Calculated properties

rutile germanium dioxide, substitutional nitrogen impurity at the oxygen site paired with the hydrogen interstitial, minimum-energy configuration at every charge state by DD-r2SCAN (remark: the supercell may bias an open shell's anisotropy; not checked against measurements) -> rate of change of the formation energy with equibiaxial tensile strain in (001), charge +1, Fermi level at the top of the valence band -107 meV/%, strain sensitivity of the defect formation energy under [100] uniaxial tensile stress, signed minimum over orientations (q = +1, Fermi level at VBM) -70 meV/%, formation energy change per unit tensile strain under [100] uniaxial stress, highest value over orientations, q = +1, EF at the valence band maximum 13 meV/%
hexagonal lanthanum oxide, substitutional nickel impurity at the lanthanum site, minimum-energy configuration at every charge state by r²SCAN (remark: the supercell may bias an open shell's anisotropy; not checked against measurements) -> rate of change of formation energy with (001) in-plane biaxial tensile strain at charge 0 183 meV/%, dE_f/dε for uniaxial stress ∥ [100] (ε > 0 in tension, q = 0, min. over orientations) 34 meV/%, strain derivative of the defect formation energy for uniaxial stress along [100] (tensile strain positive), charge state 0, maximum over defect orientations 35 meV/%
monoclinic hafnium oxide [P21/c], interstitial oxygen paired with interstitial oxygen, minimum-energy configuration at every charge state by DD-r2SCAN (remark: the supercell may bias an open shell's anisotropy; not checked against measurements) -> rate of change of the formation energy with equibiaxial tensile strain in (001), charge +1, Fermi level at the top of the valence band -93 meV/%, ∂E_form/∂ε for [100] uniaxial loading with free lateral relaxation, tensile strain positive, charge +1, Fermi energy at the VBM -13 meV/%
sinoite (disilicon dinitride oxide), substitutional copper impurity at the silicon site, minimum-energy configuration at every charge state by DD-r2SCAN (remark: the supercell may bias an open shell's anisotropy; not checked against measurements) -> rate of change of the formation energy with equibiaxial tensile strain in (001), charge -1, Fermi level at the top of the valence band -147 meV/%, ∂E_form/∂ε for [100] uniaxial loading with free lateral relaxation, tensile strain positive, charge -1, Fermi energy at the VBM -100 meV/%
InGaZnO4 [P2/m], Si on Ga's site next to Zn on Ga's site, with its cations ordered, in its lowest form at each charge by DD-r2SCAN (remark: the supercell may bias an open shell's anisotropy; not checked against measurements) -> rate of change of the formation energy with equibiaxial tensile strain in (001), charge +1, Fermi level at the top of the valence band 121 meV/%, ∂E_form/∂ε for [100] uniaxial loading with free lateral relaxation, tensile strain positive, charge +1, Fermi energy at the VBM 44 meV/%
alpha-quartz SiO2 [P3221], Fe on Si's site, in its lowest form at each charge by HSEsol (remark: the supercell may bias an open shell's anisotropy; not checked against measurements) -> rate of change of formation energy with (001) in-plane biaxial tensile strain at charge 0 -13 meV/%, dE_f/dε for uniaxial stress ∥ [100] (ε > 0 in tension, q = 0, min. over orientations) -11 meV/%, strain derivative of the defect formation energy for uniaxial stress along [100] (tensile strain positive), charge state 0, maximum over defect orientations 6 meV/%
monoclinic gallium oxide, substitutional tungsten impurity at the gallium site, minimum-energy configuration at every charge state by HSE06 (remark: the supercell may bias an open shell's anisotropy; not checked against measurements) -> rate of change of the formation energy with equibiaxial tensile strain in (001), charge +1, Fermi level at the top of the valence band -97 meV/%, ∂E_form/∂ε for [100] uniaxial loading with free lateral relaxation, tensile strain positive, charge +1, Fermi energy at the VBM -6 meV/%
bixbyite yttrium oxide, substitutional copper impurity at the yttrium site, minimum-energy configuration at every charge state by DD-r2SCAN (remark: the supercell may bias an open shell's anisotropy; not checked against measurements) -> lower bound over defect orientations of the formation energy change per unit tensile biaxial strain in the (001) plane, charge -1, Fermi level at VBM 28 meV/%, upper bound over defect orientations of the formation energy change per unit tensile biaxial strain in the (001) plane, charge -1, Fermi level at VBM 38 meV/%, strain sensitivity of the defect formation energy under [110] uniaxial tensile stress, signed minimum over orientations (q = -1, Fermi level at VBM) -26 meV/%, formation energy change per unit tensile strain under [110] uniaxial stress, highest value over orientations, q = -1, EF at the valence band maximum 55 meV/%
cuprite cuprous oxide, substitutional zinc impurity at the copper site, minimum-energy configuration at every charge state by HSE06 (remark: the supercell may bias an open shell's anisotropy; not checked against measurements) -> biaxial strain coefficient of the defect formation energy ((001) plane, tensile positive), lowest value over all orientations, charge state 0 -20 meV/%, largest (most positive or least negative) strain derivative of the formation energy among defect orientations, (001) biaxial tension, q = 0 3 meV/%, dE_f/dε for uniaxial stress ∥ [110] (ε > 0 in tension, q = 0, min. over orientations) -11 meV/%, strain derivative of the defect formation energy for uniaxial stress along [110] (tensile strain positive), charge state 0, maximum over defect orientations 5 meV/%
rock-salt magnesium oxide, substitutional copper impurity at the magnesium site, minimum-energy configuration at every charge state by r²SCAN (remark: the supercell may bias an open shell's anisotropy; not checked against measurements) -> biaxial strain coefficient of the defect formation energy ((001) plane, tensile positive), lowest value over all orientations, charge state 0 -56 meV/%, largest (most positive or least negative) strain derivative of the formation energy among defect orientations, (001) biaxial tension, q = 0 20 meV/%, dE_f/dε for uniaxial stress ∥ [110] (ε > 0 in tension, q = 0, min. over orientations) -26 meV/%, strain derivative of the defect formation energy for uniaxial stress along [110] (tensile strain positive), charge state 0, maximum over defect orientations 9 meV/%
cubic indium oxide, hydrogen interstitial paired with interstitial oxygen, minimum-energy configuration at every charge state by DD-r2SCAN (remark: the pair may not be bound; the supercell may bias an open shell's anisotropy; not checked against measurements) -> lower bound over defect orientations of the formation energy change per unit tensile biaxial strain in the (001) plane, charge +2, Fermi level at VBM -186 meV/%, upper bound over defect orientations of the formation energy change per unit tensile biaxial strain in the (001) plane, charge +2, Fermi level at VBM -136 meV/%, strain sensitivity of the defect formation energy under [110] uniaxial tensile stress, signed minimum over orientations (q = +2, Fermi level at VBM) -105 meV/%, formation energy change per unit tensile strain under [110] uniaxial stress, highest value over orientations, q = +2, EF at the valence band maximum -18 meV/%
θ-alumina [C2/m], aluminum monovacancy paired with the hydrogen interstitial, minimum-energy configuration at every charge state by r²SCAN (remark: the supercell may bias an open shell's anisotropy; not checked against measurements) -> rate of change of formation energy with (001) in-plane biaxial tensile strain at charge 0 119 meV/%, dE_f/dε (uniaxial stress ∥ [100], tensile ε > 0, q = 0) -14 meV/%
monoclinic ZrO2 [P21/c], Si on Zr's site next to a vacancy of O, in its lowest form at each charge by DD-r2SCAN (remark: the supercell may bias an open shell's anisotropy; not checked against measurements) -> rate of change of the formation energy with equibiaxial tensile strain in (001), charge -1, Fermi level at the top of the valence band -40 meV/%, ∂E_form/∂ε for [100] uniaxial loading with free lateral relaxation, tensile strain positive, charge -1, Fermi energy at the VBM -97 meV/%
wurtzite zinc oxide, substitutional tin impurity at the zinc site, minimum-energy configuration at every charge state by HSE06 (remark: unreliable, as a carrier is only weakly bound; not checked against measurements) -> rate of change of the formation energy with equibiaxial tensile strain in (001), charge +1, Fermi level at the top of the valence band -145 meV/%, ∂E_form/∂ε for [100] uniaxial loading with free lateral relaxation, tensile strain positive, charge +1, Fermi energy at the VBM -41 meV/%
rutile tin dioxide [P42/mnm], substitutional indium impurity at the tin site, minimum-energy configuration at every charge state by HSE06 (remark: the supercell may bias an open shell's anisotropy; not checked against measurements) -> rate of change of the formation energy with equibiaxial tensile strain in (001), charge +1, Fermi level at the top of the valence band -97 meV/%, ∂E_form/∂ε for [100] uniaxial loading with free lateral relaxation, tensile strain positive, charge +1, Fermi energy at the VBM -20 meV/%
HfZrO4 (HZO) [Pc], substitutional tungsten impurity at the hafnium site paired with a zirconium monovacancy, chemically ordered alloy, most stable configuration at every charge state by HSE06 (remark: the supercell may bias an open shell's anisotropy; not checked against measurements) -> rate of change of the formation energy with equibiaxial tensile strain in (001), charge -3, Fermi level at the top of the valence band -55 meV/%, ∂E_form/∂ε for [100] uniaxial loading with free lateral relaxation, tensile strain positive, charge -3, Fermi energy at the VBM 32 meV/%
beta-silicon nitride, silicon monovacancy, minimum-energy configuration at every charge state by HSE06 (remark: the supercell may bias an open shell's anisotropy; not checked against measurements) -> rate of change of formation energy with (001) in-plane biaxial tensile strain at charge 0 84 meV/%, dE_f/dε for uniaxial stress ∥ [100] (ε > 0 in tension, q = 0, min. over orientations) -22 meV/%, strain derivative of the defect formation energy for uniaxial stress along [100] (tensile strain positive), charge state 0, maximum over defect orientations 115 meV/%